Calculated properties

zinc-blende AlP, (001)-plane biaxial strain: +2.4% by PBE+D3 -> ΔE vs. the undeformed cell 9.149 meV atom⁻¹, average of the two in-plane principal stresses (tension taken as positive) 2.896 GPa
tetragonal ordered Mg0.5Zn0.5O (space group No. 123), (110)-plane biaxial strain: +0.8% by LDA -> ΔE vs. the undeformed cell 1.118 meV atom⁻¹, average of the two in-plane principal stresses (tension taken as positive) 2.332 GPa